Simulation summary

crystal & space group & system & method & remark & result \\
\hline
the reaction Ru(CO)4* → Ru(CO)3* + CO* on Ru(0001) precovered with 7.9 O per nm² & - & 1.02 nm² cell & r2SCAN+rVV10//rev-vdW-DF2 & the same calculation in rev-vdW-DF2 missed its lab check on clean surfaces' barriers; the clean surface's value is doubtful & ΔΔE_TS (covered − clean, each vs. gas phase) 1.50 eV \\
antiparallel bilayer of SnS2 on H-MoTe2 sliding from AbA BaC to AbA CbA stacking & - & sites lettered from the bottom, anions in capitals, strained to a common lattice & optB86b-vdW & not checked against measurements & a 3.587 Å \\
clean Mo(110) & - & ordered monolayer of the alkyne C14H26 (R-C≡CH → RCC* + ½ H2, R = dodecyl), 3.58 molecules per nm², 1 per cell & BEEF-vdW on rev-vdW-DF2 geometries & not checked against measurements & grafting energy per molecule from the vapour onto the ungrafted surface (favourable when negative) -3.82 eV; substrate workfunction (WF) before SAM deposition 4.79 eV \\
ferroelectric LiNbO3 & R3c & interstitial Ru & DD-RSH-CAM & - & r_min(Ru–O), charge state q = +6 1.86 Å; r_min(Ru–O), charge state q = +5 1.90 Å; r_min(Ru–O), charge state q = 0 2.04 Å \\
SrTiO3 in the perovskite structure with 1 La and 1 Al substituting for Sr and Ti, respectively, per 4 f.u. & - & lowest arrangement found, (110) film at 0% biaxial strain, space group P1, pseudocubic axes a ≤ b & GGA-PBEsol & not checked against measurements; for one orientation of the dopants; omits the quantum motion that keeps real SrTiO3 non-polar; includes local shifts around the defects & avg. Ti polar shift ∥ a 0.003 Å; b component of the average Ti polar displacement 0.025 Å; mean polar displacement Δ_Ti along c 0.006 Å \\
GaN (wurtzite), B content 4.17% of cation sites & - & (0001) film at +2% biaxial strain, one quasi-random Ga46B2N48 cell, single domain & r2SCAN+rVV10 & - & clamped-ion piezoelectric coefficient e33 -0.79 C/m2; relaxed-ion minus clamped-ion piezoelectric constant e33 1.78 C/m2; clamped-ion elastic stiffness constant c33 447 GPa \\
isolated neutral Mn–Ru diatomic system & - & lowest electronic state found, head-on collision, by centre-of-mass energy & scalar-relativistic PBE0 & not checked against measurements & minimum approach distance at an energy of 1000 eV 0.597 Å; minimum approach distance at an energy of 3000 eV 0.4171 Å \\
the reaction Ir(CH2CHCH2)2* → Ir(CH2CHCH2)* + CH2CHCH2* on Al/Ir-terminated IrAl(110) & - & - & rev-vdW-DF2 & this method missed its lab check; a bond is so stretched that an adsorbate may be little more than its pieces; no saddle, and the path may rise further & maximum energy along the proposed reaction path, relative to the adsorbed reactant 0.40 eV \\
corundum-type gallium sesquioxide & - & O-site P, charge -1, no free-carrier scattering, 1e20 defects/cm³, averaged over directions & PBEsol (partly with r2SCAN force constants) + T-matrix and Boltzmann transport & the same calculation in r2SCAN missed its lab check on dopants that give free carriers & phonon thermal conductivity at 300 K with the defect's mass mismatch but unchanged force constants 15.2 W m-1 K-1 \\
acid hydrolysis of the Si–N bond in the SiCN cluster model Si(CH2SiH3)(OH)2-NHSiH3 by aqueous H3O⁺ & - & 3 further explicit waters, etchant at 1 mol/L, an alternative to the lowest path found, associative path & ωB97M-V/SMD//B3LYP-D4 & this method missed its lab check; ωB97M-V's Si-N barriers are far below those from measured etch rates & activation free energy at 25 °C (largest rise from the reactants or any earlier minimum) 44.9 kJ/mol \\
hydroxylated monoclinic ZrO2 (-111) surface with a bridging OH density of 4.5 nm⁻² & - & reaction O-H* + MoO2Cl2 → O-MoO2Cl* + HCl at a full inhibitor layer of butylphosphonic acid (bound by BuPO3H2 + OH* → PC4H10O3* + H2O; 4.5 per nm²), 1.33 nm² cell, gas at 10 Pa & transition-state theory on optB88-vdW//r2SCAN+rVV10 & not checked against measurements; from a constrained structure, not a true saddle; the final products' energy is unknown; the reference layer relaxed to a lower form; with estimated vibrations & log10 of the site-normalised net rate (s⁻¹) at 250 °C, parallel reactions not considered -30.8; log10 of the site-normalised net rate (s⁻¹) at 400 °C, parallel reactions not considered -24.3; log10 of the site-normalised net rate (s⁻¹) at 550 °C, parallel reactions not considered -20.1 \\
isolated neutral N–In diatomic system & - & lowest electronic state found, relative to the separate atoms & scalar-relativistic r2SCAN & not checked against measurements & interaction energy at a separation of 1.6 Å 1.210 eV; interaction energy at a separation of 1.8 Å -1.147 eV; interaction energy at a separation of 2 Å -1.753 eV \\